Computed values

- molecular O$_{2}$ interstitial defect in amorphous GaZnO (Ga/Zn = 1/5), at a site beside a void where it rests at charge 0 as a triplet O2 molecule, with O bonded to Zn at 2.44 Å, and O bonded to Zn at 2.40 Å, Fermi level at the conduction band minimum, against O2 gas: HISS (remark: a learned potential made the glass; not checked against measurements, and a related check on crystals missed; without dispersion; one site in one model) formation energy in charge state 0 1.29 eV, formation energy in charge state -1 -0.26 eV, formation energy in charge state -2 -1.56 eV
- Te–Ta pair (neutral atoms, isolated), lowest state found, φ defined by V(r) = (Z_1Z_2e²/4πε_0r)φ(r): scalar-relativistic r2SCAN (remark: not checked against measurements; lacks spin-orbit coupling, which matters here) screening function of the repulsive pair potential at 1.1 Å 0.00386, screening function of the repulsive pair potential at 1.2 Å 0.00278, screening function of the repulsive pair potential at 1.3 Å 0.00199, screening function of the repulsive pair potential at 1.4 Å 0.00143, screening function of the repulsive pair potential at 1.5 Å 0.000998, screening function of the repulsive pair potential at 1.6 Å 0.000673
- near-interface O vacancy with 2 N substituted for 2 O beside it, for amorphous Al$_{2}$O$_{3}$ on amorphous InGaZn$_{4}$O$_{7}$, 0.2 Å from interface 1 on the amorphous Al$_{2}$O$_{3}$ side: TASK (remark: one site in one model; a metastable level in HSE06; the glass itself may hold the carrier; a nearby site is lower; a lower state of another sort isn't counted; includes a wider rearrangement of the stack; the same calculation in HSE06 missed its lab check) +2/+1 trap level above the valence band edge of amorphous InGaZn$_{4}$O$_{7}$ 0.93 eV, +1/0 trap level above the valence band edge of amorphous InGaZn$_{4}$O$_{7}$ 0.98 eV
- substitutional F at the O site in a-InGaZnO with In:Ga:Zn = 4:2:3, site: O, original bonds: O–In 2.07 Å, O–In 2.10 Å, O–In 2.17 Å: DFT (r2SCAN) (remark: a learned potential made the glass; not checked against measurements; one site in one model) O vacancy filling energy relative to ½F$_{2}$ (q = 0 empty, q = +1 filled, E$_{F}$ at the CBM, negative if exothermic) -4.68 eV, O vacancy filling energy relative to ½F$_{2}$ (q = +2 empty, q = +1 filled, E$_{F}$ at the CBM, negative if exothermic) -4.12 eV
- adsorbed CH$_{3}$NCH on Hf/N-terminated HfN(100): rev-vdW-DF2 (remark: the program warned about an electronic state) sum of net atomic Bader charges over the adsorbate -0.77 e, ΔΦ$_{ads}$ at an area of 1.03 nm² per adsorbate -0.02 eV, highest-frequency harmonic mode of the adsorbate 2971 cm-1
- TiAl [P4/mmm], free-standing 0.47 nm diameter [110] nanowire, indices of the four-atom cell, 3 atoms per repeat, as Al2Ti, 300 K, current along the wire: DFT (r2SCAN) (remark: not checked against measurements; the relaxation wasn't fully converged; magnetic here, unlike the bulk, perhaps spuriously; another spin state competes) Sharvin conductance 2.30 G₀, ballistic electrical conductance divided by cross-section area 1.04 ×10¹⁵ S/m², area-normalized ballistic conductance relative to bulk 1.24, σ/σ$_{bulk}$ (same constant τ) 1.57, G↑/(G↑ + G↓) in the ballistic limit (↑ = majority spin) 56 %
- CH$_{2}$OH adsorbed on the Ru(10$\bar{1}$5) surface at an ethylbenzene precoverage of 1.8 nm⁻², 1.69 nm² cell, PhEt: ethylbenzene: rev-vdW-DF2 (remark: this method missed its lab check on clean surfaces; the clean surface's cell may differ in width) adsorption energy relative to that on the clean surface (positive = destabilized) 0.48 eV
- w-GaN:(Mg,O) with Mg substituting 2.08% of cations and O substituting 2.08% of anions, unstressed, disorder represented by a single Ga$_{47}$MgN$_{47}$O quasirandom cell: r2SCAN+rVV10 mass density 6.069 g/cm3, effective polar phonon frequency perpendicular to the c axis 554 cm-1, effective polar-mode frequency along the c-axis 528 cm-1
- HCOOH adsorbed on a bare amorphous InGaZnO$_{4}$ slab, coverage 0.86 per nm², reacted: split into CHO2 (on In and Zn) and H (on O), 1 O-H bond opened: rev-vdW-DF2//r2SCAN+rVV10 (remark: not checked against measurements; one small patch, and a learned potential made the glass; other products may be lower) reactive chemisorption energy, gas-phase reference (negative = exothermic) -1.98 eV
- amorphous Al$_{2}$O$_{3}$ film surface with an areal OH density of 7.2/nm², reaction O-H* + Ru(EtCp)2 → O-Ru(EtCp)* + EtCpH (Ru(EtCp)2 = bis(ethylcyclopentadienyl)ruthenium) at a full inhibitor layer of acetylacetone (enol) (bound by Hacac + OH* → C5H7O2* + H2O; 3.6 per nm²), less one molecule per cell,, surface cell area 1.11 nm²: r2SCAN+rVV10 (remark: not checked against measurements; one patch of a glass that a learned potential made; the separated products may be too high; the slab has a lower form) reaction energy to the fully separated products, referenced to the separated reactants 2.77 eV
- gas-phase abstraction Ru(C2H5)Cp(CO)2 + NH2 → Ru(C2H4)Cp(CO)2 + NH3: ωB97M-V//ωB97X-D3(BJ) (remark: this method missed its lab check on activation energies) activation enthalpy ΔH‡ at 298 K for the doublet pathway from isolated reactants 23.8 kJ mol⁻¹
- gas-phase reaction TiCp2Cl2 → TiCp2Cl + Cl: r2SCAN-D4//PBE0-D3(BJ) BDE at 298 K 324.6 kJ mol⁻¹
- lone Ni atom on a substrate-free h-BN monolayer having a single vacancy at an N site, adatom arriving from the upper side, at its relaxed position, 71-atom periodic layer: HSE06+rVV10 on r2SCAN+rVV10 geometries highest occupied level relative to vacuum on the atom side -3.78 eV, lowest unoccupied molecular orbital (LUMO) energy with respect to the vacuum on the atom's side of the sheet -2.31 eV
- gas-phase dissociative ionization e⁻ + MgCp(SH) → Mg(SH) + Cp⁺ + 2 e⁻: CCSD(T)//ωB97X-D3(BJ) (remark: not checked against measurements) reaction threshold energy from thermochemistry at 0 K 12.06 eV
- Al$_{3}$Nb [I4/mmm], V_Nb–F complex, Nb vacancy creation plus F insertion beside 2 Al, chemical potentials set by F$_{2}$ gas and pure niobium: r2SCAN+rVV10 on rescaled r2SCAN geometries (remark: not checked against measurements) heat of solution without zero-point correction -0.32 eV, solution energy including r2SCAN zero-point energy -0.31 eV
- SiGe (F-43m) with P on 3.7% of the Ge sites (8.7×10²⁰ cm⁻³), ordered alloy, periodic array of neutral dopants, at the undoped r2SCAN lattice, no spin-orbit coupling: LAK on r2SCAN geometries (remark: the same calculation in HSE06 missed its lab check) calculated bandgap shift upon doping, measured between the host-like band edges -0.018 eV
- HfZrO4 [P21], Gd on Zr's site, an ordered alloy: r2SCAN with HSE06 band edges + a polaron self-interaction correction (remark: the carriers may be the host's own; a charge may not be stable; the host's gap may be too narrow; the carriers probably lie mostly on the host's atoms; this method missed its lab check; 4f levels left out) E(0/+) - E$_{VBM}$ 0.58 eV, E$_{CBM}$ - E(0/+) 5.13 eV
- Si(100)-2×1 with the dangling bond of every dimer atom saturated by one F, etch step (*Si)2(*SiF)SiF + F2(g) → (*Si)(*SiF)SiF2 + *SiF (F2 breaking the Si-Si back bond; biaxially strained by +2%), cell area 1.23 nm²: r2SCAN+rVV10 (remark: its k-points omit Γ, so the gap may be too wide) E$_{HOMO}$ (slab, before reaction, vs. vacuum) -6.90 eV, lowest unoccupied level of the slab relative to the vacuum level before reaction -5.51 eV, slab HOMO energy vs. vacuum after reaction, with any gas-phase product removed -7.01 eV, E$_{LUMO}$ of the reacted slab (E$_{vac}$ = 0, any gas product removed) -5.41 eV
- Na_i in amorphous TiO$_{2}$, E$_{F}$ halfway between the valence and conduction band edges: DFT (r2SCAN) (remark: not checked against measurements; a learned potential made the glass) minimum-energy charge state q 1 e
- In_4 cluster on the clean m-HfO$_{2}$($\bar{1}$11) surface, best structure from the search, no reaction with the substrate: DFT (PBEsol) (remark: the same calculation in r2SCAN+rVV10 missed its lab check) binding energy per atom relative to isolated adatoms (positive = bound) 0.53 eV, adatom detachment energy (one atom, final state an isolated adatom) 0.74 eV, per-atom atomisation energy of the adsorbed cluster into gas-phase atoms, leaving the clean slab 1.94 eV, fragmentation energy, N → 2 + 2 atoms, both fragments adsorbed 0.84 eV
- Ni(acac)2 adsorbed on Al/Ni-terminated NiAl(110) precovered with 12.2 Al per nm², 1.64 nm² cell, acac: acetylacetonate: rev-vdW-DF2 (remark: an adsorbed state may be short-lived) smallest bond length between Ni of the adsorbate and Al of the surface 2.90 Å, smallest bond length between O of the adsorbate and Al of the surface 1.82 Å, smallest bond length between C of the adsorbate and Al of the surface 2.06 Å, intramolecular Ni–C bond length of the adsorbed species 1.98 Å, longest C-C bond length in the adsorbate 1.53 Å, length of the longest C-O bond within the adsorbed species 1.52 Å
- the gas-phase reaction Ge(SMe)4 → Ge(SMe)3 + SMe: PBE0-D3(BJ) (remark: not checked against measurements) BDE at 298 K 294.3 kJ mol⁻¹, ΔrS(298 K, 1 bar) 191 J/(mol K)
- amorphous SiO$_{2}$ film on amorphous InGaZnO$_{4}$, model's 6 O atoms bonded to two In and one Ga in the amorphous InGaZnO4 in a stack: PBEsol on HSE06 geometries (remark: atoms' shifts narrowly missed their lab check; one small model of the interface) mean initial-state O 1s BE shift vs. the mean line inside the a-InGaZnO$_{4}$ -0.30 eV, min. initial-state O 1s CLS (vs. a-InGaZnO$_{4}$ interior average) -0.72 eV, highest initial-state contribution to the oxygen 1s binding-energy shift relative to the mean line inside the a-InGaZnO$_{4}$ 0.08 eV
- reaction Al(CH3CH(CH2)CH3)2(Cp)* → Al(CH3CH(CH2)CH3)(Cp)* + CH3CH(CH2)CH3* on Al-terminated θ-CuAl2(001): harmonic transition-state theory on rev-vdW-DF2 (remark: this method missed its lab check on barriers) log10 of the forward rate constant in s⁻¹ at 200 °C 9.5, log10 of the forward rate constant in s⁻¹ at 300 °C 10.2, log10 of the forward rate constant in s⁻¹ at 400 °C 10.6, log10 of the reactive sticking probability at 300 °C 0.0